DFT results

| compound | space group | case | functional | remark | result |
|---|---|---|---|---|---|
| β-Ga2O3 | C2/m | vacancy of O next to a vacancy of O, charge +1, spin 1/2, on the O site with 3 Ga at a mean 1.91 Å and the O site with 3 Ga at a mean 1.87 Å, about C1 symmetry, nucleus: O with 3 Ga at 1.85 to 1.95 Å, 1.9 Å from the atom with the most spin | DD-PBE0 on HSE06 geometries | this charge is never the stable one | isotropic ¹⁷O HFCC -23.0 MHz; anisotropic ¹⁷O hyperfine coupling constant b (A∥ = a + 2b) -6.17 MHz; ¹⁷O nuclear quadrupole coupling e²Qq/h 6.87 MHz; Voronoi atomic spin population ρ 0.038 electrons |
| a-InZnO (In:Zn = 1:1) | - | O atom (bonded to 2 In and 2 Zn; 2.86 Å from the defect) at interstitial H (charge -1; as H on metal; nearest metals In at 1.8 Å, Zn at 2.6 Å, In at 3.1 Å, Zn at 3.1 Å and Zn at 3.1 Å) | r2SCAN meta-GGA | such values missed their lab check; a learned potential made the glass; usually not the lowest form at this charge | electric quadrupole coupling constant C_Q of the O-17 nucleus -2.74 MHz; quadrupole asymmetry parameter η 0.20 |
| reaction MoO2Br2(g) + 3/2 Si2Cl6(g) + 13/2 H2(g) → MoSi2(s) + SiBr2(g) + 9 HCl(g) + 2 H2O(g) | - | - | ωB97M-V with measured sublimation enthalpies and rev-vdW-DF2's formation energy of the solid | this method missed its lab check | reaction enthalpy at 298 K 4.09 eV |
| ordered Hf0.5Zr0.5O2 | Pc, No. 7 | La-Al pair (La_{Zr}–Al_{Hf}), polar orthorhombic phase, Hf and Zr in alternate (001) planes, charge -2, atom: Zr with 7 O at 1.99 to 2.32 Å, 3.8 Å from the defect | r2SCAN meta-GGA | - | Zr Bader charge q (ground state) 2.64 e; change in Zr Bader charge relative to the perfect crystal -0.03 e |
| amorphous phase of Hf2Si2O5N2 | - | reaction Si-O + HCl → Si-Cl + H-O of one molecule with one Si-O bond, at one 1.61 Å bond picked for a low transition state, with the attacked Si bonded to 3 O and 1 N, and the leaving O to 2 Si at an angle of 176° to the bond | r²SCAN+rVV10 | this method missed its lab check on reaction energies; a learned potential made the glass; the search is unsure in glasses with a metal; the attacked bond doesn't fully break | ΔE_rxn (vs. free molecule + empty glass, negative = favourable) 0.27 eV |
| atomic O adsorbed on Hf/N-terminated HfN(100) | - | - | rev-vdW-DF2 | - | net Bader charge of the adsorbate -1.12 e; ΔΦ_ads at an area of 1.03 nm² per adsorbate 0.95 eV; highest unscaled harmonic adsorbate frequency ω_max 791 1/cm |
| Ru in place of one Ta atom 3.3 Å below the N-terminated ε-TaN(10-11) surface | - | - | rev-vdW-DF2 | this method missed its lab check on pure metals | E_sub (Ru replacing Ta, solid Ru and Ta as references) 3.00 eV |
| amorphous mixed oxide of indium, gallium and zinc in the atomic proportions 1:3:6 | - | O atom (bonded to 1 In and 3 Zn; 2.94 Å from the defect) at an O vacancy with one H 4.2 Å away (charge -1; as H on metal; the missing O was bonded to 1 Ga and 3 Zn; the metals nearest to the vacant site are Zn at 1.4 Å, Zn at 1.4 Å, Zn at 1.6 Å, Zn at 3.4 Å and Zn at 3.4 Å) | r2SCAN meta-GGA | not checked against measurements; a learned potential made the glass; metals trap two of the electrons, and in HSE06 such forms are almost never as stable as charge +1; without the cell's charged background, about 0.2 eV higher per unit of positive charge; with the core hole its sign may differ | initial-state oxygen 1s core-electron binding energy minus its mean value in the film without defects -0.63 eV; O 1s binding energy shift in the initial-state approximation, relative to the same atom without the defect 0.04 eV |
| TS of the protolysis Ta(CH3)3Cl2(g) + CH3SH(g) → Ta(CH3S)(CH3)2Cl2(g) + CH4(g) | - | singlet path | ωB97X-D3(BJ) | - | magnitude of ν_imag 996 1/cm; r(Ta–H) for the extra bond linking the two reactants 2.10 angstrom; Mayer bond order (MBO) of the additional Ta–H bond linking the reactants 0.12; Hirshfeld charge of the first reactant fragment -0.10 e |
| α-cristobalite SiO2(101) with 4.9 single silanols per nm² | - | reaction O-AlH2(NEtMe2)* + NH3 → O-AlH(NH2)(NEtMe2)* + H2 (co-reactant's ligand exchange; following O-H* + AlH3(NEtMe2) → O-AlH2(NEtMe2)* + H2; the grafted Al is bonded to one O of the surface), 1.63 nm² cell | transition-state theory on r²SCAN+rVV10 | this method missed its lab check on barriers; a lower path may exist | log10(kf/s⁻¹) at 300 °C starting from the adsorbed pre-reaction complex 7.1; log10(kf/s⁻¹) at 400 °C starting from the adsorbed pre-reaction complex 7.8 |
| aqueous-phase reaction of HF2⁻ with SiH2(SiH3)-SiH3 (Si cluster model) that breaks the Si-Si bond | - | 2 further explicit waters, etchant at 1 mol/L, associative path | ωB97M-V/SMD//B3LYP-D4 | this method missed its lab check; the change with temperature is unreliable | largest free energy barrier at 80 °C measured from the reactants or any preceding minimum 104.8 kJ/mol; log10(k_Eyring/s⁻¹) per bond at 80 °C with 1 mol/L etchant -2.6 |
| clean Co(0001) | - | intact adsorbed EtI, coverage 1.19 per nm² | r²SCAN on r²SCAN+rVV10 geometries | at best metastable, as a reacted form is lower | work function after adsorption 3.72 eV |